HSE06 gives Y4S3O4 (space group Amm2) a calculated bandgap of 3.08 eV.
HSE06 predicts that DyAg3Ga2 (space group P6/mmm) has a calculated bandgap of 0.00 eV.
revTPSS predicts that Al5Si (space group P-62m) has a density of electronic states g(E) within roughly 0.2 eV on either side of the Fermi level of 0.449 states/eV per atom.
HSE06 predicts that W2RuNi (space group Pmm2) (+1% axial strain in the [001] direction) has a calculated bandgap of 0.00 eV.
PBEsol predicts that Cs3TeH (space group Pm-3m) has a V/N of 38.8 A^3/atom.
PET-MAD-S 1.6+D3(BJ) (machine-learned potential) predicts that TiSnPtS6 (space group P3m1) (+3.6% shear strain between [1-100] and [11-20]) has a strain energy per atom of 4.175 meV per atom and a shear stress of 1.880 GPa.
LDA gives Ta2AgAl (space group I4/mmm) a V/N of 16.2 A^3/atom.
LAK gives MgAuIn (space group F-43m) a density of electronic states g(E) within roughly 0.2 eV on either side of the Fermi level of 0.389 states/eV per atom and an avg. Fermi velocity vF of 10.94 10⁵ m/s.
PBEsol predicts that Ag5In (space group P-6m2) (remark: without LO-TO splitting) has an ω_max(Γ) of 172 cm-1.
PBEsol gives zinc-blende AlAs (-1.5% (001) biaxial strain) a lowest ω_opt(Γ) (< 0 if imaginary) of 358.1 cm-1, a directionally averaged lattice thermal conductivity κL at 300 K of 72.67 W m-1 K-1, a κL perpendicular to c at 300 K of 71.34 W m-1 K-1, a κph ∥ c at 300 K of 75.32 W m-1 K-1 and a mean phonon thermal conductivity κph at 300 K, excluding phonon-isotope scattering of 72.67 W m-1 K-1. When unstrained AlAs (F-43m) is measured, the thermal conductivity is 0.8 W/(cm K) (300 K). When unstrained AlAs (sphalerite, F-43m) is measured, the thermal conductivity is 84 W/(m K) (300 K). When unstrained AlAs (zincblende, F-43m) is measured, the thermal conductivity is 0.8 W/(cm K).
PBEsol predicts that SrAs2Se3S (space group P1) (remark: doubtful) has a low-frequency dielectric constant of 22.4.
RPA@r2SCAN gives Li2GaScO4 (space group I-4) a ΔHf of -2.64 eV atom⁻¹.
r2SCAN+D3(BJ)-ATM predicts that ordered Hf0.5Zr1.5Pd (space group P4mm) has a V/N of 19.7 A^3/atom.
r2SCAN+D3(BJ) predicts that BiSbSeTe2 (space group P2/m) (+1.5% axial strain in the [010] direction) has a distance from bismuth to the furthest atom in its first coordination sphere of 3.067 angstrom and a mean lateral strain ε_lat of -0.483 %.
r2SCAN+SOC predicts that TiGeSi (space group C2/c) has a V/N of 14.9 A^3/atom.
sX-LDA predicts that RuPb (space group Pm-3m) has an avg. Fermi velocity vF of 9.056 10⁵ m/s.
PET-OMat-S (machine-learned potential) gives CoCuAl (space group I4mm) a ΔHf of -0.21 eV atom⁻¹.
AM05 predicts that Ba4N2HI (space group R-3m) (remark: without LO-TO splitting) has an ω_max(Γ) of 680 cm-1.
r2SCAN+D3(BJ)-ATM predicts that YBS3 (space group C2/m) (+2.25% (001) biaxial strain) has a V/N of 18.4 A^3/atom.
PBEsol gives chalcopyrite CuTlTe2 (-0.5% (001) biaxial strain) a lowest ω_opt(Γ) (< 0 if imaginary) of 36.47 cm-1.
PBEsol predicts that ScTiAg4 (space group P4/mmm) has a V/N of 17.2 A^3/atom.
PET-OMAD-S (machine-learned potential) gives LaPtGe (space group Fdd2) an ω_max(Γ) of the simulation cell of 226.4 cm-1.
PBEsol predicts that K3TlF4 (space group Pm-3m) has a hole conductivity effective mass (directional harmonic mean) of 0.546 m0, a G_VRH of 16.51 GPa, an E_Hill of 42.77 GPa, an ω_max(Γ) of the simulation cell of 172.7 cm-1, a ν_VRH of 0.295 and an isotropic aggregate VP of 3.658 km s⁻¹.
PET-OMat-S (machine-learned potential) gives La3AgN3 (space group P4/mmm) a V/N of 18.8 A^3/atom.